DFT results

- LiAuZn2Ge (I4mm): PBEsol (remark: without LO-TO splitting) highest optical phonon frequency at Γ 247 cm-1
- ZrMoN2 (R-3m): MACE-MPA-0 (machine-learned potential) (remark: without LO-TO splitting) highest optical phonon frequency at Γ 430 cm-1
- D022 tantalum trialuminide: PBEsol (remark: without LO-TO splitting) highest optical phonon frequency at Γ 361 cm-1
- ScPt5Sb (P4/mmm): HISS (remark: without LO-TO splitting) highest optical phonon frequency at Γ 265 cm-1
- InB5AsSb5 (P3m1): SevenNet-l3i5 (machine-learned potential) (remark: without LO-TO splitting) highest optical phonon frequency at Γ 631 cm-1
- CH6F6N3As (R-3m), external pressure of 3 GPa: HSE06+D3(BJ) (remark: without LO-TO splitting) highest optical phonon frequency at Γ 3750 cm-1
- CdSnCl6 (P312): PBEsol (remark: without LO-TO splitting) highest optical phonon frequency at Γ 301 cm-1
- MnPt2Sb (I4/mmm): SevenNet-0 (machine-learned potential) (remark: doubtful: it relaxed to a cell whose proportions differ from the given one's by over 8%; without LO-TO splitting) highest optical phonon frequency at Γ 118 cm-1
- Ni3Cu3Ga2 (Pmmm): MACE-MPA-0 (machine-learned potential) (remark: without LO-TO splitting) highest optical phonon frequency at Γ 237 cm-1
- Ga2Al4As3Sb3 (P3m1): PBEsol (remark: without LO-TO splitting) highest optical phonon frequency at Γ 358 cm-1
- PdZnO2 (R-3m): PET-OMat-S (machine-learned potential) (remark: without LO-TO splitting) highest optical phonon frequency at Γ 633 cm-1
- ZnGaSnAs3 (Imm2): PBEsol (remark: without LO-TO splitting) highest optical phonon frequency at Γ 254 cm-1
- Zr2NbWN4 (C2/m): SevenNet-l3i5 (machine-learned potential) (remark: without LO-TO splitting) highest optical phonon frequency at Γ 460 cm-1
- BaSr2CaTe4 (P2/m): MACE-MPA-0 (machine-learned potential) (remark: without LO-TO splitting) highest optical phonon frequency at Γ 156 cm-1
- PtCo3 (Pm-3m): EAM (force field) (remark: without LO-TO splitting) highest optical phonon frequency at Γ 278 cm-1
- NaScRuH6 (F-43m): PBEsol (remark: without LO-TO splitting) highest optical phonon frequency at Γ 1876 cm-1
- Nb3SbC (Cmcm): PET-OMat-S (machine-learned potential) (remark: without LO-TO splitting) highest optical phonon frequency at Γ 658 cm-1
- Ni8Al (I4/mmm): MACE-MPA-0 (machine-learned potential) (remark: without LO-TO splitting) highest optical phonon frequency at Γ 301 cm-1
- SrCa2Ga4 (Immm): SevenNet-0 (machine-learned potential) (remark: without LO-TO splitting) highest optical phonon frequency at Γ 168 cm-1
- ordered GeSe0.8Te0.2 (I4/mmm): PET-OMat-S (machine-learned potential) (remark: without LO-TO splitting) highest optical phonon frequency at Γ 163 cm-1
- silicon (Si) (C2/m), (010) plane strained biaxially by +3.6%: r2SCAN (remark: without LO-TO splitting) highest optical phonon frequency at Γ 504 cm-1; vs observed: unstrained Si (diamond, Fd-3m): highest zone-centre phonon 519.5 cm⁻¹ (Raman)
- CdTiGa2 (P4/mmm): PET-MAD-S 1.6 (machine-learned potential) (remark: without LO-TO splitting) highest optical phonon frequency at Γ 232 cm-1
- FeTi2Te4 (C2/m): PET-OMat-S (machine-learned potential) (remark: without LO-TO splitting) highest optical phonon frequency at Γ 247 cm-1
- SrPdSb3 (I4mm): HSE06 (remark: without LO-TO splitting) highest optical phonon frequency at Γ 154 cm-1